crystal; space group; system; theory; remark; result
gas-phase reaction B(iBu)Cl2 → BHCl2 + Me2C=CH2; -; -; transition-state theory on ωB97M-V//PBE0-D3(BJ); not checked against measurements; "log10 k∞ (s⁻¹) at 200 °C -2.8; log10 k∞ (s⁻¹) at 300 °C -0.1; log10 k∞ (s⁻¹) at 400 °C 1.9"
TiSi2; Fddd; Br trapped at a vacancy of Ti, Br next to 4 Ti and 10 Si, one Si atom moved from its own site to a site of Ti; PBEsol on rescaled r2SCAN geometries; not checked against measurements; "binding energy of interstitial bromine to the vacancy excluding ZPE (positive for attraction) 2.93 eV; E_b(Br–vacancy) for interstitial Br (positive = bound, incl. r²SCAN ZPE) 2.93 eV"
B/P co-doped amorphous silica (3 B and 2 P per 14 Si, Si28B6P4O75 supercell); -; one H2O molecule; r2SCAN+rVV10; "not checked against measurements; the glass is a bond-switching model"; "insertion energy at the most favorable site (from the gas phase, negative when bound, median across 5 cells) -0.73 eV; ΔE_sol with ZPE (most stable site, relative to the free gas, < 0 if bound, median of 5 cells) -0.61 eV"
gas-phase reaction CH3CHCHC(CH3)O → CH3CHCHCO + CH3; -; -; ωB97M(2)//PBE0-D3(BJ); -; heat of reaction, ΔH, at 298 K 360.6 kJ mol⁻¹
an O vacancy in amorphous In-Ga-Zn oxide (In:Ga:Zn = 1:3:2); -; 168-atom sample no. 2; HSE06 + transition-state theory with r2SCAN prefactors; "a learned potential made the glass; not checked against measurements"; "trap-limited defect diffusivity at 100 °C as log10(D in cm²/s), E_F at the CBM, trapping in charge state 0 -27.3; trap-limited defect diffusivity at 200 °C as log10(D in cm²/s), E_F at the CBM, trapping in charge state 0 -21.7; trap-limited defect diffusivity at 300 °C as log10(D in cm²/s), E_F at the CBM, trapping in charge state 0 -18.1; trap-limited defect diffusivity at 400 °C as log10(D in cm²/s), E_F at the CBM, trapping in charge state 0 -15.5"
dissociative electron capture by gaseous Te(NH2)2 to form the Te(NH2)⁻ anion and neutral NH2; -; -; ωB97M-V//ωB97X-D3(BJ); not checked against measurements; 0 K thermochemical limit for the reaction 0.75 eV
hydrogenated amorphous silicon carbonitride (a-SiCN:H, 39 at.% H, Si36N22C28H54 cell); -; reaction Si-CH3 + NH3 → Si-NH2 + CH4 of one molecule with one Si-CH3 bond, lowest obtained in a survey of bonds of the same type; rev-vdW-DF2 on r2SCAN+rVV10 geometries; "the same calculation in r2SCAN+rVV10 missed its lab check on reaction energies; the glass is a bond-switching model"; reaction energy (relative to the gas-phase molecule and pristine glass, by-product in the gas phase, negative if exothermic) -0.94 eV
SiCl4 on an otherwise clean Pd(111) surface; -; molecular adsorption, coverage 0.95 nm⁻²; r2SCAN+rVV10; "this method missed its lab check; at best metastable, as a reacted form is lower in r2SCAN+rVV10"; E_ads (negative for stable adsorption) -0.91 eV
calcium silicide CaSi2; R-3m; nitrogen displaced off-center from the silicon lattice site, Wyckoff 6c site of Si, shortest interatomic distance 2.38 Å (to Si); r2SCAN meta-GGA; not checked against measurements; "defect formation energy relative to the lowest-energy N site at the Ca-rich limit where a native defect becomes spontaneous 0.49 eV; defect formation energy relative to the lowest-energy N site at the Si-rich limit where a native defect becomes spontaneous 1.90 eV; formation energy relative to the most stable N site, at the midpoint of the chemical potential range 1.20 eV"
m-phase Hf0.5Zr0.5O2 (P21/c) with a titanium content of 6.25% of all cations; -; Hf15Zr15Ti2O64 SQS supercell, one configuration, matched to the polar phase's (001) plane at +2% biaxial strain, own lowest-energy orientation; HSE06 on r2SCAN+rVV10 geometries; not checked against measurements; "HOMO energy relative to the polar Pca2_1 film, anion-aligned 0.09 eV; ΔE_C relative to the polar Pca21 film (aligned at the anions) 0.00 eV"
beta-N4Si3; -; nitrogen-site antimony (SbN), charge +2, on the N site with 3 Si at 1.73 Å, atom: N with 3 Si at 1.86 Å and 1 Sb at 2.33 Å, 2.3 Å from the defect; HSE06 ΔSCF on r2SCAN geometries; such values missed their lab check; "N 1s binding energy shift with respect to the corresponding site in the pristine bulk 2.35 eV; N 1s binding energy minus its site-averaged value in the defect-free lattice 2.05 eV"
the aqueous equilibrium [RuO4] + H2O ⇌ [RuO4(OH)]⁻ + H⁺; -; -; ωB97M-V/SMD//B3LYP-D4 with 12 explicit outer waters; "this method missed its lab check; the method's mean absolute error on like measurements is 1.6 log units; a relaxation didn't converge"; "acid dissociation constant (pKa) at 25 °C 16.4; standard reaction Gibbs energy at 25 °C 93.4 kJ mol⁻¹"